First-principles data

Crystal	Symmetry	Functional	me* [m0]
Na₃PrTm₂S₆	C2/m	r2SCAN	0.57
K₂CaYbSb₂	P-4m2	r2SCAN+rVV10	0.67
BaSi₂P₂	P4₂mc	r2SCAN	0.57
CaSn₂F₆	C2/c	r2SCAN	2.60
Li5Ni3Sn2O10	P-1	r2SCAN+U	2.30
Na₂CaHfS₄	P2/m	r2SCAN	0.63
Li₂ZnI₄ (lithium tetraiodozincate)	Pnma	r2SCAN+rVV10	0.76
HfZr₂Se₆	P-31m	r2SCAN+rVV10	0.56
inverse weberite MnGaF₅·2H₂O	-	r2SCAN+U	0.54
Sn₂P₂O₇ (tin(II) diphosphate)	P-1	r2SCAN+rVV10	0.95
Tl₃V₂F₇	I4/mmm	r2SCAN+U	0.70
Tl₂CeF₆	Immm	r2SCAN	24.00